Relaxed structures from a DFT study of these cases:
- perovskite BaTiO3 with 1 Ba vacancy and 1 O vacancy in 8 formula units; lowest arrangement found, stress-free
- rutile TiO2; stress-free

They can include metastable forms, forms that only their symmetry keeps from distorting, and reference structures, such as a clean host or a free molecule. Many lattices were held, and may come from another functional. Learned potentials proposed many of the starting structures, and made any amorphous part.

A crystal, started in the perovskite structure (Ba7Ti8O23), relaxed in PBEsol with the lattice free:
{"group": "Cm", "cell": {"a": 11.156, "b": 11.161, "c": 8.109, "beta": 90.25}, "sites": [["Ba", "2a", 0.011, 0.5, 0.9978], ["Ba", "2a", 0.012, 0.5, 0.4975], ["Ba", "2a", 0.4992, 0.5, 0.4963], ["Ba", "4b", 0.2567, 0.2567, 0.4973], ["Ba", "4b", 0.26, 0.257, 0.9963], ["O", "2a", 0.2503, 0.5, 0.0072], ["O", "2a", 0.2534, 0.5, 0.5134], ["O", "2a", 0.2552, 0, 0.0011], ["O", "4b", 0.0019, 0.251, 0.511], ["O", "4b", 0.004, 0.2525, 0.0113], ["O", "4b", 0.1253, 0.3721, 0.7576], ["O", "4b", 0.1261, 0.3731, 0.2533], ["O", "4b", 0.1306, 0.1232, 0.2716], ["O", "4b", 0.1316, 0.1227, 0.7307], ["O", "4b", 0.37, 0.1201, 0.2621], ["O", "4b", 0.3703, 0.12, 0.7424], ["O", "4b", 0.3748, 0.3733, 0.2576], ["O", "4b", 0.3756, 0.373, 0.7516], ["Ti", "2a", 0.2539, 0, 0.7768], ["Ti", "2a", 0.2548, 0, 0.2242], ["Ti", "2a", 0.2647, 0.5, 0.2338], ["Ti", "2a", 0.2671, 0.5, 0.7473], ["Ti", "4b", 0.0125, 0.2435, 0.2346], ["Ti", "4b", 0.0126, 0.2452, 0.7366]]}
